[DFT-r2SCAN] strontium zinc oxide (P3₁21): D_calc = 5.06 g cm⁻³, E_hull (compound itself excluded from the hull) = 27 meV atom⁻¹, atomization energy per atom = 4.53 eV per atom
[r2SCAN+rVV10 with HSE06 band edges] YF₃(010) on top of Ba₅Sb₄(201): valence band lineup (YF₃ measured from Ba₅Sb₄) = -6.94 eV, conduction band lineup (YF₃ measured from Ba₅Sb₄) = 2.66 eV
[r2SCAN+rVV10] BAs(110) grown on PdS(110): ideal work of separation = 1.35 J m-2, minimum interfacial distance = 1.85 Å, interface dipole Δ = -0.878 eV
[r2SCAN+rVV10 with HSE06 band edges] Fm-3m Xe(100) on P4/nmm AcOBr(001): valence band lineup (Xe measured from AcOBr) = -0.976 eV, conduction band lineup (Xe measured from AcOBr) = 0.811 eV
[r2SCAN+rVV10] Sr₃MgO (Pm-3m): D_calc = 3.42 g cm⁻³, E_hull (compound itself excluded from the hull) = 68 meV atom⁻¹, atomization energy per atom = 3.28 eV per atom, D(EF) = 0.72 per eV per atom
[HSE06+SOC] AlAs0.4375Sb0.5625/AlSb on InAs(001): conduction band lineup (AlSb measured from AlAs₀.₄₃₇₅Sb₀.₅₆₂₅) = 0.283 eV, valence band lineup (AlAs₀.₄₃₇₅Sb₀.₅₆₂₅ measured from AlSb) = -0.200 eV, calculated energy gap of AlAs₀.₄₃₇₅Sb₀.₅₆₂₅ = 1.34 eV, calculated energy gap of AlSb = 1.42 eV
[r2SCAN+rVV10] ZnAl₂S₄(110) grown on tetragonal BaTiO₃(110): ideal work of separation = 0.888 J m-2, minimum interfacial distance = 1.73 Å
[r2SCAN+rVV10] Nb₂AlC(10-10) grown on AlInN₂(010) [wurtzite (10-10)] (remark: this method failed a lab check: work of separation): ideal work of separation = 2.06 J m-2